Calculated properties

CsK$_{2}$PuO$_{5}$ (Immm) was studied in r2SCAN shifted to the HSE06 gap, where its refractive index n$_{a}$ at 589 nm equals 2.05, its RI at 589 nm (along b) equals 2.00 and its refractive index n$_{c}$ at 589 nm equals 2.01.

Within r2SCAN shifted to the HSE06 gap, NaClF$_{6}$ (C2/m) is found to have a RI at 589 nm (along b) of 1.78, a refractive index (589 nm, 8° from c) of 1.79 and a refractive index at 589 nm nearly parallel to a* of 1.80.

SrYCuS$_{3}$ (P2$_{1}$/m) was studied in r2SCAN shifted to the HSE06 gap, where its refractive index at 589 nm in a direction 36° from the a axis equals 2.42, its RI at 589 nm (along b) equals 2.52 and its refractive index (589 nm, 50° from c) equals 2.58.

Al$_{2}$Te$_{3}$ (Cc) was studied in r2SCAN+rVV10 shifted to the HSE06 gap, where its refractive index at 589 nm in a direction 9° from the a axis equals 2.95, its RI at 589 nm (along b) equals 3.02 and its n(589 nm) nearly ⊥ ab equals 3.04.

LiTl2PdF6 (I4/mmm) was studied in r2SCAN shifted to the HSE06 gap, where its ordinary-ray index of refraction at a wavelength of 589 nm equals 2.00 and its refractive index n$_{c}$ at 589 nm equals 1.93.

Bi$_{6}$ZnO$_{7}$(PO$_{4}$)$_{2}$ (C2) was studied in r2SCAN shifted to the HSE06 gap + spin-orbit coupling, where its refractive index at 589 nm in a direction 7° from the a axis equals 2.19, its RI at 589 nm (along b) equals 2.25 and its n(589 nm) nearly ⊥ ab equals 2.26.

Within r2SCAN shifted to the HSE06 gap, Ag$_{2}$AuAsS$_{4}$ (I$\bar{4}$) is found to have an ordinary-ray index of refraction at a wavelength of 589 nm of 3.12 and a refractive index n$_{c}$ at 589 nm of 3.79.

Tl$_{3}$AtBr$_{2}$ (Immm) was studied in r2SCAN shifted to the HSE06 gap + spin-orbit coupling, where its refractive index n$_{a}$ at 589 nm equals 2.89, its RI at 589 nm (along b) equals 3.01 and its refractive index n$_{c}$ at 589 nm equals 2.86.

Within r2SCAN shifted to the HSE06 gap, PbAlAtO$_{6}$ (P312) is found to have an ordinary-ray index of refraction at a wavelength of 589 nm of 2.71 and a refractive index n$_{c}$ at 589 nm of 2.43.

Within r2SCAN+rVV10 shifted to the HSE06 gap, La$_{4}$MnSe$_{7}$ (Cm) is found to have a n(589 nm) nearly ⊥ ab of 2.87, a refractive index at 589 nm in a direction 7° from the a axis of 2.93 and a n(589 nm) at 4° from the b axis of 2.97.

Within r2SCAN shifted to the HSE06 gap, EuZrF$_{7}$ (P2$_{1}$) is found to have a refractive index at 589 nm in a direction 11° from the a axis of 1.43, a RI at 589 nm (along b) of 1.44 and a refractive index (589 nm, 24° from c) of 1.45.

Within r2SCAN+U shifted to the HSE06 gap, Li$_{4}$Ni$_{2}$OF$_{7}$ (Cm) is found to have a refractive index n at 589 nm for polarisation normal to (100) of 1.50, a refractive index n$_{c}$ at 589 nm of 1.54 and a RI at 589 nm (along b) of 1.65.

Within r2SCAN+U shifted to the HSE06 gap, Y$_{3}$Ti$_{4}$O$_{12}$ (Pnma) is found to have a refractive index n$_{a}$ at 589 nm of 1.87, a RI at 589 nm (along b) of 2.28 and a refractive index n$_{c}$ at 589 nm of 2.37.

Tb$_{2}$SnS$_{5}$ (Pbam) was studied in r2SCAN shifted to the HSE06 gap, where its refractive index n$_{a}$ at 589 nm equals 3.32, its RI at 589 nm (along b) equals 3.29 and its refractive index n$_{c}$ at 589 nm equals 3.10.

Within r2SCAN+rVV10 shifted to the HSE06 gap, Cs2ZrIBr5 (I4mm) is found to have an ordinary-ray index of refraction at a wavelength of 589 nm of 2.02 and a refractive index n$_{c}$ at 589 nm of 2.07.

MgBeSe$_{2}$ (I$\bar{4}$2d) was studied in r2SCAN shifted to the HSE06 gap, where its ordinary-ray index of refraction at a wavelength of 589 nm equals 2.31 and its refractive index n$_{c}$ at 589 nm equals 2.30.

Within r2SCAN+U+rVV10 shifted to the HSE06 gap, CrI2 (Cmc21) is found to have a refractive index n$_{a}$ at 589 nm of 2.38, a RI at 589 nm (along b) of 2.24 and a refractive index n$_{c}$ at 589 nm of 2.25.

Within r2SCAN+U shifted to the HSE06 gap, CrV(PO$_{4}$)$_{2}$F$_{2}$ (P$\bar{1}$) is found to have a refractive index (589 nm, 40° from c) of 2.11, a refractive index at 589 nm in a direction 47° from the a axis of 2.31 and a n(589 nm) at 47° from the b axis of 2.58.

Within r2SCAN+rVV10 shifted to the HSE06 gap, C$_{22}$H$_{17}$P (P2$_{1}$) is found to have a refractive index at 589 nm in a direction 10° from the a axis of 1.85, a RI at 589 nm (along b) of 2.07 and a n(589 nm) nearly ⊥ ab of 2.66.

RbY(SO$_{4}$)$_{2}$ (P2/c) was studied in r2SCAN shifted to the HSE06 gap, where its refractive index (589 nm, 24° from c) equals 1.59, its RI at 589 nm (along b) equals 1.63 and its refractive index at 589 nm in a direction 18° from the a axis equals 1.64.

KDy(SO$_{4}$)$_{2}$·H$_{2}$O (P2$_{1}$/c) was studied in r2SCAN shifted to the HSE06 gap, where its RI at 589 nm (along b) equals 1.60, its refractive index at 589 nm in a direction 41° from the a axis equals 1.61 and its refractive index (589 nm, 11° from c) equals 1.62. Experiment gives it a refractive index of 1.552 (single crystal, at 591 nm, least principal value, 298 K).

K2MoCl2F4 (C2/m) was studied in r2SCAN+U shifted to the HSE06 gap, where its refractive index at 589 nm in a direction 22° from the a axis equals 1.51, its RI at 589 nm (along b) equals 1.51 and its refractive index (589 nm, 42° from c) equals 1.63.

Within r2SCAN shifted to the HSE06 gap, SrAg2SiSe2S2 (C2) is found to have a RI at 589 nm (along b) of 2.52, a refractive index n at 589 nm for polarisation normal to (100) of 2.67 and a refractive index n$_{c}$ at 589 nm of 2.73.

CuScSnS$_{4}$ (Imma) was studied in r2SCAN shifted to the HSE06 gap, where its refractive index n$_{a}$ at 589 nm equals 3.68, its RI at 589 nm (along b) equals 3.46 and its refractive index n$_{c}$ at 589 nm equals 3.41.